DFT results

aqueous reaction H2O + [SiH(OH)(BH3)(SiH3)]⁻ → [Si(OH)2(BH3)(SiH3)]⁻ + H2, undissociated molecules at 1 mol/L in pure water, no explicit solvent
functional: r2SCAN-D4/SMD//B3LYP-D4
remark: checked against only a few measurements
reaction Gibbs energy ΔrG at 25 °C: -78.7 kJ mol⁻¹

the aqueous reaction CH3C(O)OOH + H16Si10 (SMILES [SiH2]1[SiH]2[SiH2][SiH]3[SiH2][SiH]1[SiH2][SiH]([SiH2]2)[SiH2]3) → CH3COOH + H16OSi10 (SMILES O[Si]12[SiH2][SiH]3[SiH2][SiH]([SiH2][SiH]([SiH2]3)[SiH2]1)[SiH2]2), undissociated molecules at 1 mol/L in pure water, no explicit solvent
functional: LC-ωPBE-D3(BJ)/SMD//B3LYP-D4
remark: checked against only a few measurements
reaction Gibbs energy ΔrG at 25 °C: -399.4 kJ mol⁻¹

the aqueous reaction HF + SiF(CH2SiH3)3 → SiH3(CH3) + SiF2(CH2SiH3)2, undissociated molecules at 1 mol/L in pure water, no explicit solvent
functional: PBE0-D3(BJ)/SMD//B3LYP-D4
remark: checked against only a few measurements; the continuum hydrates HF too weakly
reaction Gibbs energy ΔrG at 25 °C: -121.5 kJ mol⁻¹

transformation of SiHF3 plus H2O into SiF3(OH) plus H2 under aqueous conditions, undissociated molecules at 1 mol/L in pure water, no explicit solvent
functional: DLPNO-CCSD(T)/CBS//B3LYP-D4 plus ωB97M-V/SMD solvation
remark: checked against only a few measurements
reaction Gibbs energy ΔrG at 25 °C: -85.4 kJ mol⁻¹

transformation of HF plus Si(NH2)4 into NH3 plus SiF(NH2)3 under aqueous conditions, undissociated molecules at 1 mol/L in pure water, no explicit solvent
functional: r2SCAN-D4/SMD//B3LYP-D4
remark: checked against only a few measurements; the continuum hydrates HF too weakly
reaction Gibbs energy ΔrG at 25 °C: -100.8 kJ mol⁻¹

the aqueous reaction HF + SiH(NH2)2(NHSiH3) → SiH3(NH2) + SiHF(NH2)2, undissociated molecules at 1 mol/L in pure water, no explicit solvent
functional: PBE0-D3(BJ)/SMD//B3LYP-D4
remark: checked against only a few measurements; the continuum hydrates HF too weakly
reaction Gibbs energy ΔrG at 25 °C: -78.4 kJ mol⁻¹

transformation of S(O)2(OH)(OOH) plus GeH2(SiH3)2 into H2SO4 plus GeH2(SiH3)(OSiH3) under aqueous conditions, undissociated molecules at 1 mol/L in pure water, no explicit solvent
functional: PBE0-D3(BJ)/SMD//B3LYP-D4
remark: checked against only a few measurements
reaction Gibbs energy ΔrG at 25 °C: -419.1 kJ mol⁻¹

the aqueous reaction HOCl + SiH2(SiH3)2 → HCl + SiH(OH)(SiH3)2, undissociated molecules at 1 mol/L in pure water, no explicit solvent
functional: PBE0-D3(BJ)/SMD//B3LYP-D4
remark: checked against only a few measurements
reaction Gibbs energy ΔrG at 25 °C: -309.5 kJ mol⁻¹

HCl + Zn(OH)(OZn(OH)(H2O)2)(H2O)2 = ZnCl(OH)(H2O)2 + Zn(OH)2(H2O)2 (aqueous, left to right), undissociated molecules at 1 mol/L in pure water, no explicit solvent
functional: DLPNO-CCSD(T)/CBS//B3LYP-D4 plus ωB97M-V/SMD solvation
remark: checked against only a few measurements
reaction Gibbs energy ΔrG at 25 °C: -59.8 kJ mol⁻¹

solution-phase reaction H3PO4 + SiF(OH)(OSiH3)2 → SiF(OH)(OSiH3)(OP(O)(OH)2) + SiH3(OH) (solvent: water), undissociated molecules at 1 mol/L in pure water, no explicit solvent
functional: r2SCAN-D4/SMD//B3LYP-D4
remark: checked against only a few measurements
reaction Gibbs energy ΔrG at 25 °C: 15.4 kJ mol⁻¹

aqueous reaction H2O + H8OSi4 (SMILES O[SiH]1[SiH2][SiH2][SiH2]1) → SiH(OH)2(SiH2SiH2SiH3), undissociated molecules at 1 mol/L in pure water, no explicit solvent
functional: DLPNO-CCSD(T)/CBS//B3LYP-D4 plus ωB97M-V/SMD solvation
remark: checked against only a few measurements
reaction Gibbs energy ΔrG at 25 °C: -123.1 kJ mol⁻¹

reaction in water with HF and Si(OH)3(OBF(OH)) as reactants and BF2(OH) and Si(OH)4 as products, undissociated molecules at 1 mol/L in pure water, no explicit solvent
functional: LC-ωPBE-D3(BJ)/SMD//B3LYP-D4
remark: ωB97M-V favors borates' fluorination far too much, to judge by measurements; the continuum hydrates HF too weakly
reaction Gibbs energy ΔrG at 25 °C: -16.6 kJ mol⁻¹